First-principles data

formula	system	theory	remark	ΔE$_{f}$ with respect to the bulk rutile (P42/mnm) phase and free HCl and H$_{2}$O at 0 K [meV per cation]
4-cation-layer rutile (P42/mnm) TiO$_{2}$(110) slab in vacuum	2×1 cell, on both faces each of 1 O replaced by 2 Cl, 38 Å² cell	r2SCAN on r2SCAN+rVV10 geometries	not checked against measurements; these methods wrongly put other TiO2 phases below rutile	96.8